DFT results

With ωB97M-V//ωB97X-D3(BJ), we obtain for the gas-phase dissociation GaMe2Ph⁻ → GaMePh⁻ + CH3 (remark: not checked against measurements) a fragmentation energy at 0 K of 2.07 eV.

With ωB97M-V//ωB97X-D3(BJ), we obtain for the gas-phase dissociation TaMe5⁻ → TaMe4⁻ + CH3 (remark: not checked against measurements) a fragmentation energy at 0 K of 2.68 eV.